DFT results

r2SCAN predicts that KMn<sub>3</sub>O<sub>6</sub> in Ama2 has a maximum magnetic moment on an individual atom of 3.17 μB, a net magnetization of 0.00 T and a magnetic energy difference ΔE = E<sub>other</sub> − E<sub>FM</sub> (lowest-energy other order) of -44 meV per magnetic atom.
r2SCAN gives CuAl2-type dimolybdenum boride(112) a vacuum work function of 3.9 eV.
r2SCAN+rVV10 predicts that AgCrP2S6 in P2/c has a formation enthalpy of -0.5 eV/atom.
r2SCAN+D4 gives CH<sub>2</sub>PN in Cm a magnetic moment per atom of 0.0 μB/atom.